DFT results

* Mg2CoCd3 (R-3m): GGA-PBEsol E_form 0.1 eV/atom
* sodium calcium antimonide (NaCaSb) (No. 216): r²SCAN E_form -1.0 eV/atom